{"formula": "monoclinic copper monoxide", "experiment": "formation enthalpy = -157 kJ/mol (298 K)", "xc": "r²SCAN", "E_form [eV/atom]": -0.74}
{"formula": "TaMoSi₃C₅", "sg": "P3m1", "xc": "HSE06", "near-Fermi-level density of states (DOS, window half-width ≈ 0.2 eV) [states/eV per atom]": 0.187}
{"formula": "rock-salt TaC", "sg": "Fm-3m", "case": "+1.6% biaxial strain in the (001) plane", "xc": "rSCAN", "remark": "doubtful", "E(ε) − E(0) [meV per atom]": 14.64}
{"formula": "Eu₂O₂Te", "sg": "P3̄m1", "xc": "MACE-MPA-0 (machine-learned potential)", "E_form [eV/atom]": -2.47}
{"formula": "LaPd₂GeSb", "sg": "P4/nmm", "xc": "PBEsol", "lowest ω_opt(Γ) (< 0 if imaginary) [1/cm]": 36.02}
{"formula": "ScNb4Fe5", "sg": "P4/mmm", "case": "+1.2% uniaxial strain along [100]", "xc": "r²SCAN", "near-Fermi-level density of states (DOS, window half-width ≈ 0.2 eV) [states/eV per atom]": 0.693, "spin polarisation near the Fermi level [%]": 53.05, "largest local spin magnetic moment μ_spin [Bohr magnetons]": 1.651}
{"formula": "Zr₃S₂Se₂Te₂", "sg": "P3m1", "xc": "r2SCAN+D3(BJ)", "V/N [Å³ per atom]": 26.3}
{"formula": "Zr2Hf2C3N", "sg": "R-3m", "xc": "r²SCAN", "E_form [eV/atom]": -1.38}
{"formula": "In₄Sb₃Se", "sg": "Cmmm", "xc": "MACE-MPA-0 (machine-learned potential)", "remark": "without LO-TO splitting", "ω_max(Γ) [1/cm]": 113}
{"formula": "Ru2Co2Ni3", "sg": "Cmmm", "xc": "PBEsol", "E_form [eV/atom]": 0.18}
{"formula": "Ga₆PAs₅", "sg": "R3", "xc": "SCAN", "directional harmonic mean hole mass ⟨1/mh*⟩⁻¹ [m_e]": 0.145}
{"formula": "barium strontium hafnium sulfide BaSrHfS₄", "sg": "P2₁/m", "xc": "PBEsol", "computed electronic band gap [eV]": 2.27}